Calculated properties

(22-43) twin boundary in WC-type WC by r²SCAN -> shortest C-C distance 1.42 Å, shortest C-W distance 2.07 Å, shortest W-W distance 2.53 Å